Calculated properties

formula  symmetry  method  remark  frequency of the lowest Γ-point optical mode (negative values denote imaginary frequencies) [1/cm]
tetragonal Cr2La2O3Se2  I4/mmm, No. 139  r2SCAN  not the ground state  62.62